Simulation summary

rev-vdW-DF2 run on α-quartz SiO2(0001) with a surface concentration of geminal silanols of 9.7 × 10¹⁴ cm⁻², ordered monolayer of the aminosilane C8H21NSi (O-H* + R-SiMe2(NMe2) → O-SiMe2R* + HNMe2, R = butyl), 2.44 molecules per nm², 2 per cell (remark: this kind of calculation missed its lab check) finished: d_SAM (top uncoated-surface atom to top adsorbate atom, excl. H) = 5.7 angstrom
ωB97M(2)//PBE0-D3(BJ) run on gas-phase reaction BH2(NiPr2) → BH3 + iPrN=CMe2 (remark: not checked against measurements; the saddle lies below the separated products) finished: single-step enthalpy barrier at 298 K = 190.3 kJ mol⁻¹
scalar-relativistic Hartree-Fock run on Co + Pb system (two neutral atoms in free space), lowest electronic state found, relative to the separate atoms (remark: not checked against measurements; lacks spin-orbit coupling, which matters here) finished: interaction energy at a separation of 1.6 Å = 17.03 eV, interaction energy at a separation of 1.8 Å = 7.781 eV, interaction energy at a separation of 2 Å = 3.185 eV, interaction energy at a separation of 2.2 Å = 1.040 eV
binary-encounter-Bethe (BEB) theory on Hartree-Fock orbitals with an ωB97M-V threshold run on gaseous MoH(CO)4, name: tetracarbonylhydridomolybdenum (remark: not checked against measurements; its ionization threshold is unsure; Hartree-Fock's electronic state may differ from DFT's) finished: 8 eV total electron ionisation (EI) cross-section = 0.0200 Å², 10 eV total electron ionisation (EI) cross-section = 0.480 Å², 12 eV total electron ionisation (EI) cross-section = 1.24 Å², 15 eV total electron ionisation (EI) cross-section = 2.47 Å², 20 eV total electron ionisation (EI) cross-section = 4.83 Å², 30 eV total electron ionisation (EI) cross-section = 9.66 Å²
DFT (r2SCAN) run on AlTiN2 (I4_1/amd, #141), Mn(Al) center, an ordered alloy finished: Mn Bader charge = 1.27 e, local magnetic moment on Mn = 3.79 Bohr magnetons, relaxation volume = 3.3 Å³, nearest Mn–N separation = 2.09 angstrom
ωB97X-D3(BJ) run on gas-phase reaction MoO2Br2 + Si(NH2)3 → MoO2Br + SiBr(NH2)3, second reactant: a molecular model of a K centre, which is a threefold Si with an unpaired electron; surface modeled: silicon nitride finished: length of the reacting Mo–Br bond in the first reactant = 2.38 angstrom, Mayer's bond order for the reacting molybdenum-bromine bond in the first-listed reactant = 1.03, Hirshfeld stockholder charge of the first reactant's molybdenum atom = 0.83 e
r2SCAN+rVV10 run on 5-layer stack of MoS2 in AbA BcB CbC BcB CbC stacking, sites lettered from the bottom, anions in capitals finished: in-plane lattice parameter a constrained to the monolayer value = 3.171 angstrom
DFT (r2SCAN) run on LiNbO3 (R3c), LiNbO3-type structure, in shear on (0001) along [2-1-10], other stresses relaxed finished: volumetric strain at a shear strain of 14.8% = 3.6 %, volumetric strain at a shear strain of 15.8% = 4.2 %, volumetric strain at a shear strain of 17.5% = 5.5 %
ωB97M-V//ωB97X-D3(BJ) run on gaseous Mo(O2CH)2, name: bis(formato)molybdenum finished: Mo 4d character of the orbital vacated on vertical ionization = 73 %, Mo 5s character of the orbital vacated on vertical ionization = 16 %, O 2p character of the orbital vacated on vertical ionization = 6 %, √⟨r²⟩ of the orbital emptied upon vertical ionization = 1.4 angstrom
hybrid DFT (HSE06) run on monoclinic ZrO2, As(i) center (remark: a lower state may be missing; the host's gap may be too narrow; this method missed its lab check) finished: (+3/+1) charge transition level above the VBM = 3.12 eV, (+3/+1) charge transition level below the CBM = 2.14 eV, (+1/-1) charge transition level above the VBM = 4.12 eV, (+1/-1) charge transition level below the CBM = 1.15 eV, (-1/-3) charge transition level above the VBM = 4.31 eV, (-1/-3) charge transition level below the CBM = 0.96 eV
BEEF-vdW on rescaled rev-vdW-DF2 geometries run on P in place of one Al atom in the top plane of the Al/Sc-terminated Al3Sc(111) surface (remark: the same calculation in rev-vdW-DF2 missed its lab check on pure metals) finished: energy change on replacing one aluminum atom with phosphorus drawn from gaseous PH3 less 3/2 H2, the removed atom going to solid aluminum = -0.87 eV, segregation energy E_seg with respect to the same type of site at a depth of 4.9 Å (negative if this site is favoured) = -0.77 eV
RPBE on r2SCAN+rVV10 geometries run on isolated Sc atom on a suspended pristine 1H-MoTe2 monolayer (remark: not checked against measurements; a trap on the path costs more to leave; assumes that the spin changes freely) finished: through-plane migration barrier across the sheet from the landing site = 0.75 eV